Calculated properties

Compound	Space group	System	Functional	Remark	Result
monoclinic HfO2	P21/c	Te on O's site, on the O site with 4 Hf neighbours at a mean 2.20 Å, net spin 0 μB at charge +6 and 1 μB at charge +5	DD-r2SCAN	it has rearranged away from the named sites; one charge is never the lowest (negative U); an unsure charge correction; one vibration describes it poorly; the host also self-traps holes; such barriers missed their lab check, and real ones can be far lower	classical capture barrier from the configuration-coordinate curves (hole capture at charge +5) 0.03 eV; Marcus capture barrier (hole capture at charge +5) 0.04 eV
β-trisilicon tetranitride	-	vanadium substituting for Si, net spin 2 μB at charge -1 and 3 μB at charge -2	HISS	such barriers missed their lab check, and real ones can be far lower	classical capture barrier from the configuration-coordinate curves (electron capture at charge -1) 0.04 eV; Marcus capture barrier (electron capture at charge -1) 0.03 eV